formula; case; functional; remark; electron affinity (from the bulk band edge, mean of both faces) [eV]
a free-standing (100) film of 6 cation layers cut from antipolar orthorhombic (Pbca) HfO2; indexed on a 10.0 × 5.2 × 5.0 Å cell, with 1 H2O taken up on each face per 26 Å² cell; one-shot HSE06 on r²SCAN+rVV10 orbitals and geometries; "not checked against measurements; sensitive to the arrangement of H; the k-mesh can miss a band edge"; 1.65
substrate-free ZrO₂ film 8 cation layers thick, cut parallel to the (101) plane of the non-polar Pbcn crystal; Miller indices referred to a 5.0 × 5.6 × 5.2 Å cell, 3 H₂O adsorbed per 41 Å² surface cell on each side; r²SCAN+rVV10; "not checked against measurements; the Pbcn crystal isn't quite a minimum; sensitive to the arrangement of H; the k-mesh can miss a band edge"; 1.59
freestanding Hf₀.₅Zr₀.₅O₂ membrane with (100) faces and 6 cation layers, derived from the monoclinic P21/c polymorph; Hf/Zr on alternate atomic planes, both surfaces substituted, each with 1 × (3 O → 2 N) per 27 Å² cell; one-shot HSE06 on r²SCAN+rVV10 orbitals and geometries; "not checked against measurements; the k-mesh can miss a band edge"; 1.23